2H-AlN, $\mathrm{B_{Al}}$-$\mathrm{Ca_{Al}}$, charge +1, spin 1, about C1 symmetry, nucleus: Ca with 5 N at 2.18 to 2.92 Å, part of the defect, 2.92 Å from the atom with the most spin / HSE (remark: the isotropic part lacks core polarization) / ⁴³Ca Fermi-contact hyperfine constant -8.86 MHz / anisotropic ⁴³Ca hyperfine constant b (A∥ = a + 2b) -3.36 MHz